{"compound": "La2RuAlO6", "space_group": "I4/m", "method": "r²SCAN", "volume [Å³/atom]": 11.7}
{"compound": "CSi₇", "space_group": "P4̄m2", "method": "GGA-PBEsol", "volume [Å³/atom]": 17.3}
{"compound": "Al₂As₆Ga₃Sc", "space_group": "P3m1", "method": "GGA-PBEsol", "volume [Å³/atom]": 23.5}
{"compound": "Co₂NiRh", "space_group": "Pmm2", "method": "vdW-DF-C09", "volume [Å³/atom]": 11.4}
{"compound": "Ag₂S₄SnZn", "space_group": "I4̄2m", "method": "PET-MAD-S 1.6 (machine-learned potential)", "volume [Å³/atom]": 22.9}
{"compound": "Ag₆InSi", "space_group": "P4/mmm", "system": "ε_biax = +1% in the (001) plane", "method": "PET-OMat-S (machine-learned potential)", "volume [Å³/atom]": 18.1}
{"compound": "BrClCu₂", "space_group": "Amm2", "method": "PET-OMat-S (machine-learned potential)", "volume [Å³/atom]": 18.3}
{"compound": "CGePb₂", "space_group": "Pmn2₁", "method": "PET-OMAD-S (machine-learned potential)", "volume [Å³/atom]": 24.1}